Al2 La1 O6 Y1 (space group No. 121), (001) plane strained biaxially by -1.5% by DFT (r2SCAN) -> electron effective mass m* 0.61 m_e
HfZrO4 (HZO) (space group No. 88), uniaxial [001] strain of +2.4% by DFT (PBEsol) -> electron effective mass m* 0.87 m_e
O6 Pb1 Sn1 Ti2 (space group No. 225) by DFT (PBE) (remark: doubtful) -> electron effective mass m* 0.64 m_e
Al2 Ba1 O12 Pb3 Ta2 (space group No. 107) by r2SCAN+rVV10 (remark: doubtful) -> electron effective mass m* 0.44 m_e